Calculated properties

* MoCo2Al (space group Fm-3m): MACE-MPA-0 (machine-learned potential) lowest Γ-point phonon frequency excluding acoustic modes (imaginary reported as negative) 141.1 1/cm
* Al2NP (space group P-4m2): DFT-LDA lowest Γ-point phonon frequency excluding acoustic modes (imaginary reported as negative) 115.7 1/cm
* ScGaO3 (space group Cm): r2SCAN meta-GGA lowest Γ-point phonon frequency excluding acoustic modes (imaginary reported as negative) 64.72 1/cm, mean clamped-ion dielectric constant 4.136, orientationally averaged refractive index in the long-wavelength limit 2.034
* CuNiAl (space group Pmmm): PET-OMat-S (machine-learned potential) lowest Γ-point phonon frequency excluding acoustic modes (imaginary reported as negative) 88.08 1/cm
* Ge9Si (space group I-4m2): DFT (PBEsol) lowest Γ-point phonon frequency excluding acoustic modes (imaginary reported as negative) 61.06 1/cm
* HfSeTe, sheet, +4.8% biaxial strain in its plane: PET-OMAD-S (machine-learned potential) lowest Γ-point phonon frequency excluding acoustic modes (imaginary reported as negative) 83.61 1/cm
* hcp Al (space group P63/mmc): r2SCAN meta-GGA lowest Γ-point phonon frequency excluding acoustic modes (imaginary reported as negative) 157.0 1/cm
* ScAlN2 (space group P3m1), fixed GaAlN2 cell: DFT (PBE) lowest Γ-point phonon frequency excluding acoustic modes (imaginary reported as negative) 178.8 1/cm, mean clamped-ion dielectric constant 5.844, orientationally averaged refractive index in the long-wavelength limit 2.417, birefringence n_∥ − n_⊥ relative to the optic axis -0.037
* 2H-CuGaO2 (space group P63/mmc), (0001) plane strained biaxially by -0.5%: PET-OMAD-S (machine-learned potential) lowest Γ-point phonon frequency excluding acoustic modes (imaginary reported as negative) 47.45 1/cm
* GaAlO3 (space group R3c), [0001] axis strained uniaxially by -2%: SevenNet-l3i5 (machine-learned potential) lowest Γ-point phonon frequency excluding acoustic modes (imaginary reported as negative) 176.1 1/cm
* B2 RuAl, (001) plane strained biaxially by -1.2%: MACE-MPA-0 (machine-learned potential) lowest Γ-point phonon frequency excluding acoustic modes (imaginary reported as negative) 297.2 1/cm
* InGaP2 (space group P3m1): PET-MAD-S 1.6 (machine-learned potential) lowest Γ-point phonon frequency excluding acoustic modes (imaginary reported as negative) 66.93 1/cm
* Ba3Zr2HfO9 (space group P-3m1): SevenNet-l3i5 (machine-learned potential) lowest Γ-point phonon frequency excluding acoustic modes (imaginary reported as negative) 80.97 1/cm
* PbSe, 2D slab: DFT-LDA lowest Γ-point phonon frequency excluding acoustic modes (imaginary reported as negative) 144.6 1/cm
* zinc-blende HgSe (space group F-43m), (001) plane strained biaxially by +2.4%: Stillinger-Weber (force field) lowest Γ-point phonon frequency excluding acoustic modes (imaginary reported as negative) 211.0 1/cm
* tetragonal PbTiO3 (space group P4mm): r2SCAN meta-GGA lowest Γ-point phonon frequency excluding acoustic modes (imaginary reported as negative) 98.83 1/cm, mean clamped-ion dielectric constant 5.938, orientationally averaged refractive index in the long-wavelength limit 2.437, birefringence n_∥ − n_⊥ relative to the optic axis -0.064; vs lab value: electronic permittivity 6.25, refractive index 2.75 (tetragonal, at 589 nm)
* Tl2As2HfS6 (space group P-3): PET-MAD-S 1.6 (machine-learned potential) lowest Γ-point phonon frequency excluding acoustic modes (imaginary reported as negative) 35.32 1/cm
* Hf6CoNi3Si6 (space group Cm): PET-OMat-S (machine-learned potential) lowest Γ-point phonon frequency excluding acoustic modes (imaginary reported as negative) 68.65 1/cm
* In3GaYN5 (space group R3m): PET-OMat-S (machine-learned potential) lowest Γ-point phonon frequency excluding acoustic modes (imaginary reported as negative) 41.79 1/cm
* Fe2CoNi3B6 (space group Amm2): SevenNet-l3i5 (machine-learned potential) lowest Γ-point phonon frequency excluding acoustic modes (imaginary reported as negative) 113.2 1/cm
* LuScAl2O6 (space group R3): MACE-MPA-0+D3(BJ) (machine-learned potential) lowest Γ-point phonon frequency excluding acoustic modes (imaginary reported as negative) 135.4 1/cm
* C15 Au2Bi: PET-OMAD-S (machine-learned potential) lowest Γ-point phonon frequency excluding acoustic modes (imaginary reported as negative) 12.98 1/cm
* Sn4S7Se (space group R3m): PET-OMat-S (machine-learned potential) lowest Γ-point phonon frequency excluding acoustic modes (imaginary reported as negative) 60.54 1/cm
* Ga4P2AsSb (space group Cm): DFT (PBE) lowest Γ-point phonon frequency excluding acoustic modes (imaginary reported as negative) 52.51 1/cm